Calculated properties

## Ta5W in P4/mmm, (110) face, 6.9 Å thick
r²SCAN results
mean NN distance: 2.760 Å
distance between the top and bottom atomic planes of the slab: 4.537 Å
closest atom–atom distance: 2.718 Å

## Rb2HfClBr5 in I4mm, Vac_Rb⁰, 36-atom host supercell
HSE results
remark: doubtful: a missing or small moment may come from starting with too little spin, or none
calculated max. energy gap near E_F: 4.337 eV

## Cd4SSe3 in C2/m
PET-OMat-S (machine-learned potential) results
volume: 23.0 Å³ per atom

## VWIr2 in P4/mmm, neutral He interstitial, 32-atom cell, from the pure elements
vdW-DF3-opt1 results
remark: doubtful: it includes the strain energy of another functional's geometry
defect formation enthalpy ΔH_f: 4.67 eV

## Co2PtTe4 in I4_1/amd, P_Te, 1/16 substitution
PET-OMat-S (machine-learned potential) results
substitution energy: 0.26 eV

## MgZn2HgSeTe3 in Pm
GGA-PBEsol results
electron effective mass m*: 0.07 m₀

## Pt3NiO8, two-dimensional structure
GGA-PBEsol results
VBM depth below vacuum: 7.11 eV

## CaY2Cu in P4/mmm
r²SCAN results
calculated electronic band gap: 0.00 eV